DFT-r2SCAN predicts that a (210)-oriented surface of tetragonal InCo2Zr2 (space group P4/mbm, #127) has a work function φ of 3.62 eV.

DFT-r2SCAN gives orthorhombic FeW2B2 (space group Immm, #71) a cell volume per atom of 10.3 Å³ per atom.

r²SCAN+U gives monoclinic CoZnCa3O6 (space group Cc, #9) a net spin moment of 0.00 μB per atom.

the learned potential PET-OMATPES, at its own relaxed structure and not DFT's predicts that triclinic Cr2SiOSe4 (space group P-1, #2) has a V0 (MLIP-relaxed structure) of 18.84 Å³ per atom, a ML-potential energy of formation for structures optimised with the same potential of -0.980 eV per atom and a machine-learned force field energy above the hull of competing phases at MLFF-optimised geometries of 259 meV/atom.

r²SCAN+U+rVV10 predicts that monoclinic FeSb3O6 (space group Pc, #7) has a formation energy of -1.51 eV per atom.

DFT-r2SCAN predicts that rhombohedral GaCuO3 (space group R-3, #148) has a net spin moment of 0.00 μB per atom.

DFT-r2SCAN predicts that tetragonal Cd2Na2OTe2 (space group I4/mmm, #139) has a cell volume per atom of 23.5 Å³ per atom.

DFT-r2SCAN gives a (111)-oriented surface of tetragonal NiBi2O6 (space group P42/mnm, #136) a γ_surf of 0.96 J/m^2.

r²SCAN+rVV10 predicts that monoclinic SnGa4O8 (space group P2/m, #10) has a cell volume per atom of 11.3 Å³ per atom.

DFT-r2SCAN predicts that orthorhombic NiCo (space group Pmma, #51) has an elastic shear modulus of 95 GPa and a Young's modulus of elasticity of 250 GPa. When NiCo (fcc, Fm-3m) is measured, the shear modulus is 69.6 GPa and the Young's modulus is 183.4 GPa (tensile test).

r²SCAN+rVV10 predicts that monoclinic Fe2Mn2Cd3Li5Rb7Se14 (space group C2, #5) has a cell volume per atom of 26.4 Å³ per atom.

DFT-r2SCAN gives hexagonal Ti6Ge (space group P-6m2, #187) a formation energy of -0.23 eV per atom.

DFT-r2SCAN predicts that monoclinic HfAuNaO3 (space group Cm, #8) has a formation energy of -2.29 eV per atom.

r²SCAN+U gives hexagonal TiAl2CoO6 (space group P63mc, #186) a largest local moment of 2.58 μB, a spontaneous magnetization of 0.00 T and an energetic preference for ferromagnetism over the lowest-lying alternative ordering of -1 meV per magnetic atom.

DFT-r2SCAN gives Sc3O5 (space group P1) a cell volume per atom of 12.1 Å³ per atom.

DFT-r2SCAN gives rhombohedral RhAlBaO4 (space group R-3, #148) a net spin moment of 0.00 μB per atom.

DFT-r2SCAN predicts that cubic Ra4CsB3N6 (space group Im-3m, #229) has a bulk modulus B0 of 59 GPa.

DFT-r2SCAN predicts that monoclinic MoRuScO6 (space group P21/c, #14) has a mass density of 5.66 g cm⁻³, a signed distance to the hull of all other phases (positive above) of 79 meV/atom and an atomization energy per atom of 5.92 eV per atom.

r²SCAN+rVV10 predicts that Li2HgSnTe4 (space group Pmn21) has a computed band gap of 0.99 eV.

DFT-r2SCAN predicts that Mn6Ga6AlSi5 (space group P4mm) (remark: the magnetic order is undecided) has a largest local moment of 2.92 μB, a spontaneous magnetization of 0.02 T, an absolute spin polarisation at the Fermi level of 30 % and an energetic preference for ferromagnetism over the lowest-lying alternative ordering of -108 meV per magnetic atom.

r²SCAN+U+rVV10 gives monoclinic TiCu2O4 (space group C2/c, #15) a net spin moment of 0.00 μB per atom.

DFT-r2SCAN gives orthorhombic Fe5Si3 (space group Cmmm, #65) (spin-unpolarized) a mass density of 7.40 g cm⁻³, an atomization energy per atom of 4.69 eV per atom and a total density of states (TDOS) at EF of 0.605 per eV per atom. Experimentally, Fe5Si3 (hexagonal, P63/mcm) has a density of 6.55 g/cm³.

DFT-r2SCAN predicts that Sc2NbO5 (space group P21/c) has a mass density of 4.52 g cm⁻³, a signed distance to the hull of all other phases (positive above) of 77 meV/atom and an atomization energy per atom of 6.99 eV per atom.

DFT-r2SCAN predicts that tetragonal Sr3Ge2O7 (space group I4/mmm, #139) has a mass density of 5.93 g cm⁻³, a signed distance to the hull of all other phases (positive above) of 76 meV/atom and an atomization energy per atom of 5.33 eV per atom.